DFT results

Calculations on CH$_{3}$NHCHCH$_{2}$ adsorbed on the Co (0001) facet with rev-vdW-DF2 (remark: this method missed its lab check) yield an adsorption energy (negative if bound) of -1.51 eV and a formation energy (against CH4(g), NH3(g) and H2(g)) of 2.09 eV.
Calculations on AlCl adsorbed on Mo(321) with r2SCAN+rVV10//rev-vdW-DF2 (remark: the same calculation in rev-vdW-DF2 missed its lab check) yield an adsorption energy (negative if bound) of -4.20 eV and a formation energy (against Al(s), HCl(g) and H2(g)) of -3.43 eV.
Calculations on CH$_{4}$ on unpassivated amorphous InGaZnO$_{4}$ (non-dissociative adsorption, θ = 0.86 nm⁻²) with RPBE-D3//r2SCAN+rVV10 (remark: not checked against measurements; one small patch, and a learned potential made the glass) yield an adsorption energy (negative if bound) of -0.34 eV.
With rev-vdW-DF2//r2SCAN+rVV10, we obtain for trimethyl(pyrrolidino)silane adsorbed on bare Cu2O(111) (non-dissociative adsorption, θ = 0.81 nm⁻²) (remark: not checked against measurements) an adsorption energy (negative if bound) of -1.34 eV.
With RPBE-D3//r2SCAN+rVV10, we obtain for XeF$_{2}$ adsorbate on a free graphene layer (non-dissociative adsorption, θ = 0.77 nm⁻²) (remark: not checked against measurements) an adsorption energy (negative if bound) of -0.23 eV.
Calculations on pyrrole adsorbed on amorphous SiO2 with 4.1 Si-CH3 per nm² (non-dissociative adsorption, θ = 0.69 nm⁻²) with rev-vdW-DF2//r2SCAN+rVV10 (remark: not checked against measurements; one small patch, and a learned potential made the glass) yield an adsorption energy (negative if bound) of -0.62 eV.
Calculations on Ni(tmeda)Cl2 adsorbed on Al/Ni-terminated NiAl(110) precovered with 12.2 Al per nm² (1.64 nm² cell, tmeda: tetramethylethylenediamine) with RPBE//rev-vdW-DF2 (remark: the same calculation in rev-vdW-DF2 missed its lab check on clean surfaces; an adsorbed state may be short-lived; it may split as it lands; may be bound too weakly, as this method favours another spin) yield an adsorption energy (negative if bound) of -0.72 eV and a change in adsorption energy from the clean surface (positive if weaker) of -0.64 eV.
With rev-vdW-DF2//r2SCAN+rVV10, we obtain for SiCl$_{4}$ on amorphous Si$_{2}$N$_{2}$O with 1.7 NH$_{2}$/nm², 3.4 OH/nm² and 3.4 NH/nm² (non-dissociative adsorption, θ = 0.85 nm⁻²) (remark: not checked against measurements; one small patch, and a learned potential made the glass; the surface is metastable, as it has a lower form) an adsorption energy (negative if bound) of -0.38 eV.
Calculations on tricarbonyl(2,3-dimethylbutadiene)ruthenium adsorbed on Ru(0001), with a full layer of H in fcc hollows (non-dissociative adsorption, θ = 0.99 nm⁻²) with r2SCAN+rVV10 (remark: not checked against measurements) yield an adsorption energy (negative if bound) of -0.69 eV.
Calculations on Mo(N(CH3)2)4 adsorbed on Si-terminated hexagonal MoSi2(10-11) with RPBE//rev-vdW-DF2 (remark: the same calculation in rev-vdW-DF2 missed its lab check) yield an adsorption energy (negative if bound) of 0.35 eV and a formation energy (against Mo(s), CH4(g), NH3(g) and H2(g)) of 11.29 eV.
With r2SCAN+rVV10//rev-vdW-DF2, we obtain for CH$_{2}$CHCHO adsorbed on the Ni (111) facet (remark: the same calculation in rev-vdW-DF2 missed its lab check) an adsorption energy (negative if bound) of -2.25 eV and a formation energy (against CH4(g), H2O(g) and H2(g)) of 2.90 eV.
With RPBE//rev-vdW-DF2, we obtain for W((CH3)3CN)2(N(CH3)2)2 adsorbed on Si-terminated tetragonal WSi2(112) (remark: the same calculation in rev-vdW-DF2 missed its lab check) an adsorption energy (negative if bound) of -0.08 eV and a formation energy (against W(s), CH4(g), NH3(g) and H2(g)) of 12.53 eV.
With rev-vdW-DF2//r2SCAN+rVV10, we obtain for NH$_{2}$ adsorbed on OH-terminated amorphous Al$_{2}$O$_{3}$ (7.2 OH nm⁻²) (non-dissociative adsorption, θ = 0.90 nm⁻²) (remark: not checked against measurements; one small patch, and a learned potential made the glass; the surface is metastable, as it has a lower form) an adsorption energy (negative if bound) of -1.06 eV.
With r2SCAN+rVV10, we obtain for Hf(NMe2)4 adsorbed on amorphous HfO2 with 6.7 F per nm² (non-dissociative adsorption, θ = 0.84 nm⁻²) (remark: not checked against measurements; one small patch, and a learned potential made the glass; the surface is metastable, as it has a lower form) an adsorption energy (negative if bound) of -2.92 eV.
With r2SCAN+rVV10, we obtain for 2,2,6,6-tetramethyl-3,5-heptanedione (enol) adsorbed on TiN(111), with a full layer of NH in the places of the next N (non-dissociative adsorption, θ = 0.68 nm⁻²) (remark: not checked against measurements; an idealized termination) an adsorption energy (negative if bound) of -0.83 eV.
Calculations on MoCl$_{5}$ adsorbed at the bare ($\bar{1}$11) face of monoclinic ZrO$_{2}$ (non-dissociative adsorption, θ = 0.75 nm⁻²) with RPBE-D3//r2SCAN+rVV10 (remark: not checked against measurements; at best metastable, as a reacted form is lower in r2SCAN+rVV10) yield an adsorption energy (negative if bound) of -2.92 eV.
With optB88-vdW//rev-vdW-DF2, we obtain for CH3C(CH2)CH3 adsorbed on Ir(111) (remark: the same calculation in rev-vdW-DF2 missed its lab check) an adsorption energy (negative if bound) of -1.28 eV and a formation energy (against CH4(g) and H2(g)) of 1.98 eV.
With rev-vdW-DF2//r2SCAN+rVV10, we obtain for SiCl$_{4}$ on the 2×1 reconstructed Si(100) surface terminated by one H per dimer atom (non-dissociative adsorption, θ = 0.85 nm⁻²) (remark: not checked against measurements) an adsorption energy (negative if bound) of -0.30 eV.
With rev-vdW-DF2//r2SCAN+rVV10, we obtain for Si$_{2}$Cl$_{6}$ adsorbed on the clean MgO(100) surface (non-dissociative adsorption, θ = 0.71 nm⁻²) (remark: not checked against measurements; a bond of the surface opens) an adsorption energy (negative if bound) of -1.48 eV.
Calculations on HfCl$_{4}$ on β-Si$_{3}$N$_{4}$(0001) terminated by 6.0 Si-H plus 6.0 NH per nm² (non-dissociative adsorption, θ = 0.67 nm⁻²) with RPA@PBEsol//r2SCAN+rVV10 (remark: not checked against measurements) yield an adsorption energy (negative if bound) of -0.49 eV.
Calculations on aniline adsorbed on 4H-SiC(0001), with one OH on each top Si atom (coverage 1.02 per nm², intact) with HSE06-D3//r2SCAN+rVV10 (remark: not checked against measurements; an idealized termination) yield an adsorption energy (negative if bound) of -0.64 eV.
With ωB97M-V//r2SCAN+rVV10, we obtain for C$_{2}$H$_{6}$ adsorbed on the clean InP(110) surface (non-dissociative adsorption, θ = 0.68 nm⁻²) (remark: the same calculation in r2SCAN+rVV10 missed its lab check) an adsorption energy (negative if bound) of -0.35 eV.
With optB88-vdW//rev-vdW-DF2, we obtain for Br* on Si-terminated C54-TiSi$_{2}$(111) (Si precoverage 8.8 nm⁻²) (slab area 1.36 × 10⁻¹⁴ cm² per cell) (remark: the same calculation in rev-vdW-DF2 missed its lab check on clean surfaces) an adsorption energy (negative if bound) of -2.73 eV and a change in adsorption energy from the clean surface (positive if weaker) of 0.11 eV.
Calculations on Sc(acac)3 adsorbed on Al/Sc-terminated Al3Sc(111) precovered with 1.5 acac per nm² (2.03 nm² cell, acac: acetylacetonate) with RPBE//rev-vdW-DF2 (remark: the same calculation in rev-vdW-DF2 missed its lab check on clean surfaces) yield an adsorption energy (negative if bound) of 1.68 eV and a change in adsorption energy from the clean surface (positive if weaker) of 0.96 eV.